LAK ΔSCF on r2SCAN geometries predicts that an O atom (neighbours Zn at 1.93 Å (which has 4 O), Zn at 1.99 Å (4 O), Zn at 2.00 Å (4 O), In at 2.14 Å (5 O); 2.71 Å from the defect) at interstitial H (charge -1; as H on metal; nearest metals Zn at 1.8 Å, In at 1.9 Å, Zn at 3.0 Å, Zn at 3.1 Å and In at 3.2 Å) in amorphous 4:2:3 indium-gallium-zinc oxide (remark: not checked against measurements; a learned potential made the glass; usually not the lowest form at this charge; without the cell's charged background, about 0.2 eV higher per unit of positive charge) has an O 1s BE shift vs. mean O BE of the defect-free film of -0.06 eV.
HSE06 ΔSCF on r2SCAN geometries gives an O atom (neighbours Ga at 2.03 Å (which has 5 O), In at 2.04 Å (4 O), In at 2.22 Å (6 O); 2.34 Å from the defect) at an O vacancy (charge +2; the missing O was bonded to 2 In and 1 Ga; nearest metals In at 2.3 Å, In at 2.5 Å, Ga at 3.0 Å, In at 3.2 Å and Ga at 3.4 Å) in am-InGaZnO4 (remark: not checked against measurements; a learned potential made the glass; without the cell's charged background, about 0.2 eV higher per unit of positive charge) an O 1s BE shift vs. mean O BE of the defect-free film of 0.33 eV.
r2SCAN ΔSCF on HSE06 geometries gives an O atom (bonded to 2 Si at 1.60 to 1.69 Å with an angle of 140°; 3.3 Å from the defect's centre; 0.7 Å into the amorphous SiO2 from the Si/SiO2 interface at the channel's upper face) at a Si dangling bond (backed by three Si, a centre of the Pb family) (charge -1; 0.4 Å into the Si from the Si/SiO2 interface at the channel's upper face) in a stack of (110) silicon with HfO2 over an interlayer of SiO2 (remark: atoms' shifts narrowly missed their lab check; one small model of the interface) a change in the same atom's O 1s binding energy on introducing the defect of -0.46 eV.
PBEsol ΔSCF on HSE06 geometries gives an O atom (bonded to 1 Al at 1.76 Å and 3 Hf at 1.98 to 2.77 Å; 2.2 Å from the defect's centre; 0.3 Å into the amorphous HfO2 from the interface) at an O vacancy (charge 0; 0.5 Å into the amorphous Al2O3 from the interface) in a stack of HfO2 on Al2O3 (both amorphous) (remark: atoms' shifts narrowly missed their lab check; one small model of the interface) a change in the same atom's O 1s binding energy on introducing the defect of -0.02 eV, an initial-state component of the O 1s CLS vs. the same atom in the defect-free cell of 0.01 eV and an O 1s ΔBE, final-state part (with defect minus without, same atom) of -0.03 eV.
PBEsol ΔSCF on r2SCAN geometries gives an O atom (bonded to 1 Al at 1.82 Å, 1 W at 2.13 Å and 1 Zr at 2.18 Å; bonded to the added Al; 2.0 Å into the orthorhombic Hf0.5Zr0.5O2 from the electrode's outer plane that the polarization points towards) at Al on Zr's site (3.1 Å into the orthorhombic Hf0.5Zr0.5O2 from the electrode's outer plane that the polarization points towards) in a stack of W(001)/orthorhombic Hf0.5Zr0.5O2/W(001) stack with 6.0 extra O atoms per nm² (remark: atoms' shifts narrowly missed their lab check; one small model of the interface; the stack has a lower, rebuilt form) a change in the same atom's O 1s binding energy on introducing the defect of -0.18 eV, an initial-state component of the O 1s CLS vs. the same atom in the defect-free cell of -0.38 eV and an O 1s ΔBE, final-state part (with defect minus without, same atom) of 0.20 eV.
HSE06 ΔSCF on r2SCAN geometries predicts that an O atom (neighbours Ga at 1.89 Å (which has 4 O), In at 2.14 Å (6 O), Ga at 2.18 Å (5 O), In at 2.37 Å (6 O); 2.63 Å from the defect) at interstitial H (charge -1; as H on metal; nearest metals Ga at 1.8 Å, In at 2.0 Å, In at 2.7 Å, In at 3.1 Å and In at 3.4 Å) in amorphous In-Ga-O with In:Ga = 1:1 (remark: not checked against measurements; a learned potential made the glass; usually not the lowest form at this charge; includes a lasting rearrangement of the glass; without the cell's charged background, about 0.2 eV higher per unit of positive charge) has an O 1s BE shift vs. mean O BE of the defect-free film of -0.29 eV.
LAK ΔSCF on r2SCAN geometries predicts that an O atom (neighbours Ga at 1.88 Å (which has 4 O), In at 2.14 Å (5 O), In at 2.19 Å (6 O), In at 2.28 Å (5 O); 2.76 Å from the defect) at interstitial H (charge -1; as H on metal; nearest metals In at 1.8 Å, In at 2.1 Å, In at 2.9 Å, In at 2.9 Å and In at 3.2 Å) in amorphous 10:1:1 indium-gallium-zinc oxide (remark: not checked against measurements; a learned potential made the glass; usually not the lowest form at this charge; without the cell's charged background, about 0.2 eV higher per unit of positive charge) has an O 1s BE shift vs. mean O BE of the defect-free film of 0.78 eV.
PBEsol ΔSCF on r2SCAN geometries gives an O atom (bonded to 2 Al at 1.70 to 1.80 Å and 1 Mo at 2.37 Å; 2.4 Å into the amorphous Al2O3 from the electrode's outer plane) in a stack of a-Al2O3 between molybdenum (110) contacts (remark: atoms' shifts narrowly missed their lab check; one small model of the interface; the stack has a lower, rebuilt form; the shift's zero is unsure by a few tenths of an eV) a ΔBE(O 1s) vs. the mean in amorphous Al2O3 at 3–5.5 Å from the metal of -0.75 eV, an initial-state O 1s binding-energy shift, referenced to the average in the a-Al2O3 at 3–5.5 Å from the metal of -0.26 eV and a ΔBE(O 1s) from final-state screening (vs. a-Al2O3 average at 3–5.5 Å from the metal) of -0.49 eV.
PBEsol ΔSCF on r2SCAN+rVV10 geometries predicts that an O atom (in OH; bonded to H, and to 2 Ir of the surface) of the adsorbed product of the step H2O → OH* + H* (H2O dissociates at a bond to H) on bare Ir(111) (coverage 0.98 per nm²) (remark: not checked against measurements; the product may have lower forms) has a XPS chemical shift of O 1s vs. O bonded to 2 H in H2O(g) (adsorbate-free surface work function added) of -3.44 eV.
r2SCAN ΔSCF predicts that an O atom (neighbours Zn at 1.84 Å (which has 3 O), Zn at 1.89 Å (4 O), Zn at 1.94 Å (4 O); 2.89 Å from the defect) at an O vacancy (charge 0; the missing O was bonded to 1 Ga and 2 Zn; nearest metals Ga at 1.6 Å, Zn at 1.7 Å, Zn at 2.4 Å, Zn at 2.8 Å and Zn at 2.8 Å) in amorphous Ga-Zn-O with Ga:Zn = 1:5 (remark: not checked against measurements; a learned potential made the glass) has an O 1s BE shift vs. mean O BE of the defect-free film of -0.60 eV.
PBEsol ΔSCF on r2SCAN geometries gives a W substitutional on Hf next to a Zr vacancy defect (W_Hf–Vac_Zr) in ordered Hf0.5Zr0.5O2 (Pc, #7) (polar orthorhombic phase, Hf and Zr in alternate (001) planes, charge -2, atom: O with 1 W at 1.83 Å, 1 Hf at 2.34 Å and 1 Zr at 2.39 Å, 1.8 Å from the defect) (remark: such values missed their lab check) an O 1s BE shift referenced to the same crystallographic site in the pristine host of 0.71 eV and an O 1s core-level shift with respect to the site-averaged pristine bulk value of 0.48 eV.
HSE06 ΔSCF on r2SCAN+rVV10 geometries predicts that an O atom (bonded to H and C, and to Hf of the surface) of intact adsorbed acetic acid on bare m-HfO2(-111) surface (coverage 0.76 per nm²) (remark: not checked against measurements; at best metastable, as a reacted form is lower) has a BE(O 1s) − BE(O 1s of O bonded to H and C in gaseous AcOH) of -2.05 eV.